1. SrLaZnTaO6 (space group #216): DFT (PBE) a-axis lattice constant 8.074 Å, density ρ 7.179 g cm⁻³, mean nearest-neighbour distance 2.161 Å